Simulation summary

Q: What does r²SCAN+U+rVV10 shifted to the HSE06 gap give for the cesium manganese rhodium chloride CsMnRhCl<sub>6</sub> [P312, no. 149]?
A: The real part of the refractive index at 589 nm with the electric field perpendicular to c is 1.87 and the refractive index along the c axis at 589 nm is 1.84.

Task: estimate the DFT (r2SCAN) result for Sr2NiN2 [I4/mmm].
Answer: abs(C<sub>Q</sub>) for Ni 10.5 MHz, highest zero-field quadrupole resonance frequency of the Ni nuclei 5.28 MHz, electric field gradient V<sub>zz</sub> at N -2.59 ×10²¹ V/m², N quadrupolar asymmetry parameter η<sub>Q</sub> 0.06, abs(C<sub>Q</sub>) for N 1.28 MHz and highest zero-field quadrupole resonance frequency of the N nuclei 0.980 MHz

Q: What does DFT (r2SCAN) give for SrCaNi2In4 [Amm2]?
A: The average atomic basin volume of strontium from Bader analysis is 19.1 Å³, the average atomic basin volume of calcium from Bader analysis is 15.0 Å³, the average atomic basin volume of nickel from Bader analysis is 19.0 Å³ and the average atomic basin volume of indium from Bader analysis is 26.6 Å³.

Task: estimate the r²SCAN+rVV10 result for CdCuAgSiTe<sub>4</sub> [I-4, no. 82].
Answer: pressure coefficient of the band gap dE_g/dP 60.0 meV/GPa, calculated hydrostatic deformation potential of the gap (dE_g/dlnV) -3.13 eV, calculated derivative of the smallest direct gap with respect to ln V -3.13 eV and bulk modulus −V(∂P/∂V) 52.2 GPa

Task: estimate the r²SCAN shifted to the HSE06 gap result for ErCo(CN)6 [P63/mmc].
Answer: real part of the refractive index at 589 nm with the electric field perpendicular to c 1.58 and refractive index along the c axis at 589 nm 1.60

Q: What does r²SCAN with spin–orbit coupling give for lanthanum pentaphosphide [P2<sub>1</sub>/m, no. 11]?
A: The spin-splitting energy ΔE (VB) is 0.00 meV, the valence-band spin-splitting coefficient α is 0.00 eV Å, the SOC-induced conduction-band spin splitting is 0.00 meV and the spin-splitting strength α in the conduction band is 0.00 eV Å.

Q: What does r²SCAN+rVV10 give for C20H14N2O8 [P-1]?
A: The electron effective mass in a direction tilted 2 degrees from the a axis is 5.0 m_e and the electron effective mass at 8° from the c axis is 16 m_e.

Task: estimate the r²SCAN+rVV10 result for the bismuth indium selenide BiIn<sub>2</sub>Se<sub>4</sub> [P4/nnc, no. 126].
Answer: CBM effective mass 0.36 m_e

Q: What does DFT (r2SCAN) give for the hafnium cobalt phosphide Hf<sub>2</sub>Co<sub>4</sub>P<sub>3</sub> [P-62m, no. 189]?
A: The density of states at the Fermi energy is 0.36 per eV per atom.

Task: estimate the DFT (r2SCAN) result for Zr<sub>2</sub>VPt<sub>9</sub> intermetallic [P4/mmm, no. 123].
Answer: net magnetization 0.1 μ_B/atom

Q: What does DFT (r2SCAN) give for the europium aluminum germanide Eu<sub>3</sub>Al<sub>2</sub>Ge<sub>4</sub> [C2/m, no. 12]?
A: The formation enthalpy is -0.6 eV per atom.

Task: estimate the DFT (r2SCAN) result for the copper silver antimonide CuAgSb [I4/mmm, no. 139].
Answer: average atomic basin volume of copper from Bader analysis 12.6 Å³, average atomic basin volume of silver from Bader analysis 18.9 Å³ and average atomic basin volume of antimony from Bader analysis 25.1 Å³

Q: What does hybrid DFT (HSE06) give for In<sub>2</sub>GeS<sub>4</sub> [Pnma, no. 62]?
A: The calculated smallest direct band-gap energy E<sub>g</sub>,dir is 1.29 eV and the calculated E<sub>g</sub> (with SOC) is 1.29 eV.

Q: What does DFT (r2SCAN) give for SrLaAuS3 [Cmcm]?
A: The average partial charge on strontium by Bader partitioning is 1.57 e, the average partial charge on lanthanum by Bader partitioning is 1.89 e, the average partial charge on gold by Bader partitioning is -0.11 e and the average partial charge on sulfur by Bader partitioning is -1.12 e.

Q: What does DFT (r2SCAN) give for the 99Ru Mössbauer spectrum of BaRuRhP2 [I-4m2]?
A: The Ru Mössbauer isomer shift with respect to ruthenium metal is -0.38 mm/s, the eQV_zz(Ru) is 0.11 mm/s, the electric field gradient V<sub>zz</sub> at Ru is 1.41 ×10²¹ V/m² and the Ru quadrupolar asymmetry parameter η<sub>Q</sub> is 0.00.

Task: estimate the DFT (r2SCAN) result for LaAu4Al8Ge [I4/mmm].
Answer: absorption cross section per unit volume of a small sphere in water from 400 to 700 nm 14 μm²/μm³ and absorption cross section per unit volume of a small sphere in water from 700 to 1350 nm 8.8 μm²/μm³